DFT results

When Ag_Mg in Cu3MgS2Se2 [P3m1] (sublattice concentration 1/4) is calculated with r2SCAN+SOC (remark: doubtful: it includes the strain energy of another functional's geometry), the substitution energy is 3.38 eV. When the (100) surface of bct Sn [I4/mmm] (11.9 Å film) is calculated with PBE, the E_vac − E_F is 4.14 eV. When Sn (I41/amd) is measured, the work function is 4.4 eV ((100) face). We ran PBEsol on a (10-10)-oriented surface of scandium indium nitride (ScInN2) [R-3m] (d_slab = 3.8 Å) and found that its electron affinity χ is 4.01 eV. We ran r2SCAN+rVV10 on a neutral Ga vacancy (site 2 of 2) in Sc3Ga2AlN6 [Cm] (36-atom cell) (remark: doubtful) and found that its total spin moment m_s of the cell is 3 μ_B.